When a Si vacancy near the SiO2/Si(111) interface (depth 0.9 Å in Si (interface 1), 1 O + 3 Si coordination) is calculated with HSE06 (remark: one site in one model; shallow levels aren't counted; includes a wider rearrangement of the stack; the carrier is trapped on other atoms nearby; its rebonding leaves an atom further out short of a bond; a broken-symmetry spin state), the stable defect charge at EF − EV = 0, with EV that of Si is 0.00 e.